Calculated properties

We ran harmonic transition-state theory on rev-vdW-DF2 on SiFI2(a) → SiI2(a) + F(a) on the Si-terminated (110) face of Mo3Si (remark: this method missed its lab check on barriers) and found that its log10 of the forward rate constant in s⁻¹ at 200 °C is 1.0, its log10 of the forward rate constant in s⁻¹ at 300 °C is 3.1, its log10 of the forward rate constant in s⁻¹ at 400 °C is 4.5 and its common logarithm of the rate constant of the back reaction in s⁻¹ per site, at 300 °C and unit coverages is 5.8. We ran DFT (r2SCAN) on an In atom (with a share of the trapped electrons; neighbours O at 2.18, 2.19, 2.22, 2.25 and 2.48 Å; nearest metal In at 2.94 Å; 2.75 Å from the defect) at interstitial H (charge -1; as a hydroxyl; nearest metals Zn at 2.3 Å, Ga at 2.4 Å, Zn at 2.6 Å, Ga at 2.7 Å and Zn at 2.7 Å) in am-InGaZnO4 (remark: a learned potential made the glass; the structure isn't a minimum in HSE06; it may ionize in a larger cell; metals trap two of the electrons, and in HSE06 such forms are almost never as stable as charge +1; includes a lasting rearrangement of the glass) and found that its increase in s-electron count within the atomic sphere relative to the same atom without the defect is 0.13. We ran PBEsol + Boltzmann transport with electron-phonon scattering on NiAs-type PtBi (remark: the same calculation in r2SCAN missed its lab check on Hall coefficients for a constant mean free path) and found that its low-field Hall coefficient R0 for H ∥ a at T = 295 K is -0.935 ×10⁻¹⁰ m³/C, its 295 K low-field ordinary Hall coefficient (B along c, electrons negative, holes positive) is -0.812 ×10⁻¹⁰ m³/C, its directionally averaged low-field Hall coefficient R0 at T = 295 K is -0.894 ×10⁻¹⁰ m³/C and its μ_Hall (295 K, e-ph scattering only, from direction-averaged quantities) is 8.3 cm²/Vs. We ran HSE06 ΔSCF on a Si atom (bonded to 4 Si at 2.34 to 2.37 Å; 2.6 Å from the defect's centre; 7.5 Å into the Si from the interface) at interstitial H (charge -1; 7.9 Å into the Si from the interface) in a stack of Si(001) with an overlayer of Si4O5N2 (remark: atoms' shifts narrowly missed their lab check; one small model of the interface; the frozen core made Si's shifts 12% too large in test molecules) and found that its silicon 2p core-electron binding energy relative to its average inside the Si with the defect absent is -0.57 eV. When YPdGa2 (Cmcm) (r2SCAN structure, axes a < c < b) is calculated with LAK, the average Fermi velocity is 6.44 ×10⁵ m/s. We ran DFT (r2SCAN) on an O atom (of a hydroxyl; neighbours Ga at 1.88 Å (which has 4 O), Zn at 1.97 Å (4 O), Zn at 2.39 Å (5 O); H at 0.981 Å; 0.98 Å from the defect) at interstitial H (charge +1; as a hydroxyl; nearest metals Ga at 2.3 Å, Zn at 2.4 Å, Zn at 2.7 Å, Zn at 2.7 Å and Ga at 3.2 Å) in a-InGaZnO (In:Ga:Zn = 1:3:2) (remark: not checked against measurements; a learned potential made the glass; without the cell's charged background, about 0.2 eV higher per unit of positive charge; with the core hole its sign may differ) and found that its initial-state chemical shift of the O 1s binding energy from its mean in the defect-free film is 1.29 eV and its initial-state O 1s core-level binding energy shift relative to the same atom in the defect-free structure is 2.01 eV. When the Si-terminated fluorite CoSi2(111) / CsCl-type RhAl(110) junction (listed from the bottom up, strained by up to 2%, each crystal's close-packed rows turned from the last one's by 9°) is calculated with RPBE (remark: the same calculation in r2SCAN missed its lab check; an idealized interface), the interfacial work of adhesion between the CoSi2 underlayer and the RhAl overlayer is 2.06 J/m². We ran transition-state theory on rev-vdW-DF2//r²SCAN+rVV10 (no better than guessing on published processes) on the initial uptake of triethylaluminium after the inhibitor (dimethylamino)trimethylsilane (100 Pa; a layer with a one-molecule gap in each cell wherever it stays) on clean W(110) compared with amorphous SiO2 with an OH density of 4.1 nm⁻² (under 10 Pa of precursor) (remark: this method missed its lab check on sticking probabilities; first steps on ideal surfaces, not a film's selectivity; one patch of a glass that a learned potential made; the slab has a lower form; this approach missed its lab check on selectivity; uptake on SiO2 may be too high; uptake on W(110) may be too high) and found that its base-10 logarithm of the uptake rate on W(110) relative to SiO2 at 150 °C is 4.0 and its base-10 logarithm of the uptake rate on W(110) relative to SiO2 at 250 °C is 4.5. We ran rev-vdW-DF2//r²SCAN+rVV10 on tricarbonyl(1,3-cyclohexadiene)ruthenium adsorbed on a-TiO2 with a surface OH coverage of 4.1 per nm² (surface cell area 1.46 nm²) (remark: not checked against measurements; one patch of a glass that a learned potential made) and found that its molecular ΔE_ads (negative for binding) is -0.81 eV. When the Σ67 (337)[1-10] symmetrical tilt boundary in face-centered cubic iridium is calculated with RPBE (remark: not checked against measurements; the work of separation may be too high; may not be converged), the work of separation is 3.89 J/m². When gaseous LaCl2(OiPr) (name: dichloro(isopropoxo)lanthanum) is calculated with ωB97X-D3(BJ), the La Hirshfeld charge is 0.98 e, the per-atom Cl Hirshfeld charge is -0.36 e and the OiPr Hirshfeld charge is -0.26 e. When w-Al0.67Sc0.33N:La with La at 16.7% of cation sites (biaxially strained (-1%) (0001) film, single Al24Sc16La8N48 SQS, coherent polarization reversal through the layered hexagonal phase) is calculated with r²SCAN+rVV10 (remark: not checked against measurements), the energy barrier for polarization reversal is 295.1 meV per formula unit, the E_reversed − E_initial (dopants fixed in place) is 1.5 meV per formula unit and the Ps = ΔP/2 along the c axis is 101.2 μC/cm2. When wurtzite GaN with Nd on 25% of the cation sites (stress-free, one quasi-random Ga36Nd12N48 cell) is calculated with DFT (LDA) (remark: not checked against measurements), the longitudinal sound velocity v33^D is 6.37 km/s. We ran DD-PBE0 on HSE06 geometries on N in an interstitial position (N_i) in 3C-SiC (F-43m) (3C polytype, charge 0, spin 1/2, about C2v symmetry, nucleus: Si with 4 C at 1.88 to 1.89 Å, 3.1 Å from the atom with the most spin, mean of 2 alike) (remark: the isotropic part lacks core polarization) and found that its isotropic ²⁹Si hyperfine parameter A_iso is -5.79 MHz and its silicon-29 dipolar hyperfine coupling constant (A∥ − A_iso)/2 is -0.56 MHz. When a Zn atom (bonded to 5 O; 3.86 Å from the defect) at interstitial H (charge -1; as a hydroxyl; nearest metals Zn at 2.3 Å, Zn at 2.5 Å, Zn at 2.6 Å, In at 2.9 Å and Zn at 2.9 Å) in a-InGaZnO (In:Ga:Zn = 1:1:2) is calculated with DFT (r2SCAN) (remark: such values missed their lab check; a learned potential made the glass; it may ionize in a larger cell; metals trap two of the electrons, and in HSE06 such forms are almost never as stable as charge +1; includes a lasting rearrangement of the glass), the ⁶⁷Zn quadrupole coupling constant (C_Q) is 26.9 MHz and the quadrupole asymmetry parameter η is 0.34. We ran HSE06-D3(BJ)//r²SCAN+rVV10 on the reaction [C2H2N3]* + Mo(CO)6 → [C2H2N3]Mo(CO)5* + CO at a full inhibitor layer of 1,2,4-triazole (bound by triazole + NH2* → C2H2N3* + NH3; 3.4 per nm²) on amorphous Si3N4 surface with 4.3 NH2 nm⁻² and 4.3 NH nm⁻² (surface cell area 1.16 nm²) (remark: not checked against measurements; its edge-sharing tetrahedra may be unusually reactive; one patch of a glass that a learned potential made; the slab has a lower form) and found that its energy of the transition state with respect to the separated reactants is 0.63 eV, its energy barrier with respect to the adsorbed state is 1.31 eV, its ΔEr for forming the adsorbed products from the non-interacting reactants is -0.11 eV and its E(separated products) − E(separated reactants) is 0.08 eV. We ran r²SCAN+rVV10 on initially bare α-quartz SiO2(0001), closed by siloxane bridges, after replacing 1.4 O per nm² by 2 F each (1.44 nm² cell) (remark: from a provisional projection) and found that its average F–Si ICOHP of added F bonded to 1 Si is -9.15 eV and its mean ICOBI per F–Si bond, added F with 1 Si neighbors is 0.68. When a surface Al atom (bonded to 3 O, and to N of the adsorbate; 0.3 Å above the adsorbate-free surface's top heavy atom; one of 3 alike) beside intact adsorbed Hf(NEtMe)4 on pristine α-Al2O3(0001) (θ = 0.73 nm⁻²) is calculated with HSE06 ΔSCF on r²SCAN+rVV10 geometries (remark: its lab check passed, but had no case like this), the ΔEB(Al 2p3/2) relative to the substrate line is -0.64 eV. We ran transition-state theory on r²SCAN+rVV10 on the reaction [I]* + HfCl4 → Cl* + [I]HfCl3 at a full inhibitor layer of iodoethane (bound by EtI → C2H4* + I* + ½ H2; 2.7 per nm²) on clean (110) surface of tungsten (1.48 nm² surface unit cell, gas-phase pressure of 10 Pa) (remark: not checked against measurements; no saddle was found; the products lie above the transition state; with estimated vibrations) and found that its log10 of the reaction probability at 250 °C is -8.1. We ran RPBE//rev-vdW-DF2 on CHCOH(a) → CCOH(a) + H(a) on the Rh(211) facet and found that its forward activation barrier from the adsorbed reactant is 0.29 eV and its ETS − E(gas-phase reactant) is -2.45 eV. We ran HSE06 on r²SCAN geometries on an In atom (neighbours O at 2.03, 2.08, 2.09, 2.20 and 2.30 Å; nearest metal Ga at 3.22 Å; 5.12 Å from the defect) at an O vacancy (charge +1; the missing O was bonded to 3 Ga; nearest metals Ga at 1.8 Å, Ga at 2.0 Å, Ga at 2.5 Å, In at 3.4 Å and Ga at 3.9 Å) in amorphous In-Ga oxide (In:Ga = 1:1) (remark: not checked against measurements; a learned potential made the glass; it may ionize in a larger cell; this method's Ga and In couplings were 30 to 70% too small in two measured radicals; the isotropic part lacks core polarization; this form is never the stable one in HSE06) and found that its a_iso(¹¹⁵In) is 255 MHz, its ¹¹⁵In A-tensor principal value (smallest by absolute value) is 251 MHz, its ¹¹⁵In hyperfine interaction along the principal axis of second-strongest coupling is 251 MHz and its largest-magnitude eigenvalue of the In-115 hyperfine matrix is 263 MHz. When the aqueous cleavage of the Ge-Ge bond of Ge(GeH3)(SiH3)(OH)-GeH3 (a cluster model of SiGe) by water (3 further explicit waters, in pure water, direct path with no adduct) is calculated with r²SCAN-D4/SMD//B3LYP-D4 (remark: this method missed its lab check; ωB97M-V's barriers for Ge and SiGe are far above those from measured etch rates), the free energy of activation ΔG_act (25 °C, max. rise from reactants or any prior minimum) is 140.4 kJ mol⁻¹ and the log₁₀(k_TST/s⁻¹) per bond (pure H₂O, 25 °C) is -11.8. When a free-standing (010) film of 12 cation layers cut from polar orthorhombic (Pca21) HfO2 (polar axis c, bare) is calculated with PBEsol on r²SCAN+rVV10 geometries (remark: not checked against measurements), the E_surf (mean of both faces) is 1.9 J/m², the energy with respect to the bulk monoclinic (P21/c) phase is 322.1 meV per cation, the ΔE_bulk of the parent phase relative to the m-phase (P21/c) is 60.0 meV per cation and the size of the vacuum-level shift from one face to the other is 0.00 eV. We ran ωB97M-V//ωB97X-D3(BJ) on the gas-phase dissociation SnPhCl3 → SnCl3 + Ph (remark: not checked against measurements) and found that its bond dissociation energy D_0 is 3.29 eV.